Crystal & Case & Functional & Remark & Result \\
\hline
hydroxylated monoclinic HfO2(-111), with 2.3 terminal OH and 2.3 bridging OH per nm² & N atom (in C8H24N4Ta; bonded to 2 C and Ta; one of 3 alike) of the adsorbed product of the step O-H* + Ta(NMe2)5 → O-Ta(NMe2)4* + HNMe2, coverage 0.76 per nm² & PBEsol ΔSCF on r2SCAN+rVV10 geometries & its lab check passed, but had no case like this; the product may have lower forms & N 1s binding energy (referenced to the vacuum level of the adsorbate-free surface, calibrated to one measured line) 403.14 eV \\
bare GaN(10-10) & surface N atom (bonded to 3 Ga, and to Ru of the adsorbate; 0.1 Å below the adsorbate-free surface's top heavy atom) beside reacted RuO4 (split into O3Ru (on Ga and N) and O (on Ga)), coverage 1.01 per nm² & HSE06 ΔSCF on r2SCAN+rVV10 geometries & its lab check passed, but had no case like this; other products may be lower & N 1s binding energy (referenced to the vacuum level of the adsorbate-free surface, calibrated to one measured line) 401.76 eV; N 1s chemical shift referenced to the substrate's own N 1s line -0.03 eV \\
O-covered W(110) (0.50 ML, threefold sites, 2×1) & N atom (in NH2; bonded to 2 H, and to 2 W of the surface) of the adsorbed product of the step NH3 → NH2* + H* (NH3 dissociates at a bond to H), surface coverage 0.88 nm⁻² & r2SCAN ΔSCF on r2SCAN+rVV10 geometries & its lab check passed, but had no case like this; the product may have lower forms & binding energy of the N 1s photoemission line (zero at the Fermi level, calibrated using one measured line) 398.16 eV \\
pristine TiN (100) facet & surface N atom (bonded to 5 Ti, and to Al of the adsorbate; level with the adsorbate-free surface's top heavy atom) beside the adsorbed product of the step AlMe2Cl → AlMeCl* + Me*, surface coverage 0.86 nm⁻² & RPBE ΔSCF on r2SCAN+rVV10 geometries & its lab check passed, but had no case like this; the program warned about the relaxation's electronic state; the product may have lower forms & binding energy of the N 1s photoemission line (zero at the Fermi level, calibrated using one measured line) 397.08 eV; N 1s chemical shift referenced to the substrate's own N 1s line -0.14 eV \\
α-cristobalite SiO2(101) with 4.9 NH2 per nm² & surface N atom (bonded to 3 H and Si; donating an H bond to Br, donating an H bond to N; 0.1 Å below the adsorbate-free surface's top heavy atom) beside reacted HBr (split into Br (with no bond to the surface) and H (on N)), coverage 0.61 per nm² & r2SCAN ΔSCF on r2SCAN+rVV10 geometries & its lab check passed, but had no case like this; one of several forms of this termination; the surface is metastable, as it has a lower form; other products may be lower & N 1s binding energy (referenced to the vacuum level of the adsorbate-free surface, calibrated to one measured line) 404.90 eV \\
(10$\bar{1}$0) surface of AlN with one NH$_2$ group bound to each outermost aluminum atom and one hydrogen atom to each outermost nitrogen atom & N atom (in C6H18N3Sn; bonded to 2 C and Sn; one of 2 alike) of the adsorbed product of the step N-H* + Sn(NMe2)4 → N-Sn(NMe2)3* + HNMe2, surface coverage 1.08 nm⁻² & r2SCAN ΔSCF on r2SCAN+rVV10 geometries & its lab check passed, but had no case like this; the product may have lower forms & N 1s binding energy (referenced to the vacuum level of the adsorbate-free surface, calibrated to one measured line) 401.33 eV; N 1s chemical shift referenced to the substrate's own N 1s line 0.46 eV; N 1s BE shift from the substrate line (initial-state part only) -0.04 eV; relaxation contribution to the N 1s chemical shift with respect to the substrate peak 0.50 eV \\
bare Rh(111) slab & N atom (bonded to O and Co) of intact adsorbed Co(CO)3(NO), surface coverage 1.01 nm⁻² & PBEsol ΔSCF on r2SCAN+rVV10 geometries & its lab check passed, but had no case like this; at best metastable, as a reacted form is lower & binding energy of the N 1s photoemission line (zero at the Fermi level, calibrated using one measured line) 400.46 eV \\